First-principles data

AlAuSc (P6̄2c), -0.8% biaxial strain in the (10-10) plane / PET-OMat-S (machine-learned potential) / energy difference ΔE with respect to the unstrained lattice 1.119 meV/atom / half-trace of the in-plane stress tensor (compression negative) -1.253 GPa
Ag₂InLa₄Rh (R3̄m), +1% biaxial strain in the (0001) plane / PET-OMAD-S (machine-learned potential) / energy difference ΔE with respect to the unstrained lattice 1.662 meV/atom / half-trace of the in-plane stress tensor (compression negative) 1.004 GPa
Mo₂Ta₃W₃ (Immm), +2.4% uniaxial strain along [001], other dimensions held / r²SCAN (remark: doubtful) / energy difference ΔE with respect to the unstrained lattice 11.90 meV/atom
15R-ZnS (R3m), +0.75% shear strain between [1-100] and [11-20] / MACE-MPA-0 (machine-learned potential) / energy difference ΔE with respect to the unstrained lattice 0.107 meV/atom / τ_shear 0.222 GPa
Ge₇Si₃ (I4̄m2), +0.8% uniaxial strain along [100] / GGA-PBEsol / energy difference ΔE with respect to the unstrained lattice 0.536 meV/atom / applied uniaxial stress (σ > 0 for tension) 1.072 GPa
CaIrO3-type magnesium metagermanate, -2% biaxial strain in the (100) plane / rigid-ion Morse (force field) / energy difference ΔE with respect to the unstrained lattice 10.34 meV/atom / half-trace of the in-plane stress tensor (compression negative) -9.176 GPa
CuGa₃Y₂Zn₄ (P4̄m2), +2% biaxial strain in the (100) plane, other dimensions held / SevenNet-0 (machine-learned potential) / energy difference ΔE with respect to the unstrained lattice 7.467 meV/atom / half-trace of the in-plane stress tensor (compression negative) 3.166 GPa
Cs2NaYbCl6 (Fm-3m), +2.4% biaxial strain in the (001) plane / GGA-PBEsol (remark: doubtful: two programs disagree under PBEsol) / energy difference ΔE with respect to the unstrained lattice 4.178 meV/atom
CsHgGaF6 (P312), +4.5% shear strain between [11-20] and [1-100] / r²SCAN / energy difference ΔE with respect to the unstrained lattice 0.803 meV/atom / τ_shear 0.315 GPa
Ru2As3P (Pm), -1.2% biaxial strain in the (001) plane / PET-OMAD-S (machine-learned potential) / energy difference ΔE with respect to the unstrained lattice 4.682 meV/atom / half-trace of the in-plane stress tensor (compression negative) -4.034 GPa
Co₅W (Cmmm), +2.4% biaxial strain in the (001) plane / MACE-MPA-0 (machine-learned potential) / energy difference ΔE with respect to the unstrained lattice 12.46 meV/atom / half-trace of the in-plane stress tensor (compression negative) 6.759 GPa
Sc3Mn2IrSnGe2 (Amm2), +3% uniaxial strain along [010] / MACE-MPA-0 (machine-learned potential) / energy difference ΔE with respect to the unstrained lattice 3.935 meV/atom / applied uniaxial stress (σ > 0 for tension) 2.385 GPa
hexagonal boron nitride, -3.6% uniaxial strain along [1-100], other dimensions held / rev-vdW-DF2 / energy difference ΔE with respect to the unstrained lattice 33.97 meV/atom / applied uniaxial stress (σ > 0 for tension) -34.46 GPa
SiGe7 (P-4m2), -3% uniaxial strain along [001] / AM05 / energy difference ΔE with respect to the unstrained lattice 5.994 meV/atom / applied uniaxial stress (σ > 0 for tension) -2.678 GPa
Se₃TeZr₂ (C2/m), +1.5% uniaxial strain along [010] / r²SCAN+D3(BJ) / energy difference ΔE with respect to the unstrained lattice 1.718 meV/atom / applied uniaxial stress (σ > 0 for tension) 1.411 GPa
CdCsF₅Rb₂ (Immm), -2.25% biaxial strain in the (100) plane / GGA-PBEsol / energy difference ΔE with respect to the unstrained lattice 6.091 meV/atom / half-trace of the in-plane stress tensor (compression negative) -1.908 GPa